DFT results

| Formula | Symmetry | System | observed | Functional | Calculated minimum direct band gap [eV] |
|---|---|---|---|---|---|
| hexagonal CsMgI3(10-10) surface | P63/mmc | 21.1 Å film | bulk CsMgI3 (CsNiCl3 type, P63/mmc): band gap 4.8 eV (approximate value) | DFT-r2SCAN | 3.942 |
| tetragonal ThCl4(100) surface | I41/a | 12.9 Å film | - | HISS | 6.277 |
| Ge5S2Se2Te | R3m | (11-20) surface, 5.9 Å film | - | DFT (LDA) | 1.042 |
| barite (BaSO4) | - | (001) facet, 10.7 Å film | - | DFT-HSE06 | 6.796 |
| rhombohedral BaPbF6(11-20) surface | R-3 | 11.1 Å film | - | DFT-PBEsol | 3.139 |
| In2AlAs3 | P63mc | (10-10) surface, 7.3 Å film | - | HLE17 | 1.323 |
| Cd2ZnS2Te | Cm | (010) surface, 4.1 Å film | - | r2SCAN+SOC | 2.645 |
| HfZrTiS6 | Cm | sheet, 1 layer | - | HLE16 | 0.815 |